Calculated properties

COOH(ads) → CO2(ads) + H(ads) on Si-terminated RhSi(011) (MnP type, axes b < a < c); harmonic transition-state theory on RPBE//rev-vdW-DF2; log10 of the forward rate constant in s⁻¹ (200 °C) 6.1; log10 of the forward rate constant in s⁻¹ (300 °C) 7.3; log10 of the forward rate constant in s⁻¹ (400 °C) 8.1; log10 of the backward rate constant in s⁻¹ (300 °C, per site at unit coverages) 3.6